First-principles data

At the r2SCAN with semicore states level, an O atom (bonded to 2 In and 1 Ga at 1.88 to 2.09 Å) in underdense amorphous InGaZnO4 of density 5.53 g/cm³ (undefected host, quenched structure no. 6) (remark: such values missed their lab check; a learned potential made the glass) shows a quadrupole coupling C_Q of ¹⁷O of 5.12 MHz.